{"formula": "a Si vacancy near the interface of HfO2/SiO2 on Si(110)", "case": "0.6 Å into the Si from interface 4, the lower (110) face of Si against SiO2, at a site bonded to 1 O + 3 Si", "xc": "TASK", "remark": "one site in one model; shallow levels aren't counted; the defect moves or rebonds away from this site; includes a wider rearrangement of the stack", "equilibrium charge state for any Fermi level position in the Si gap [e]": 0.00}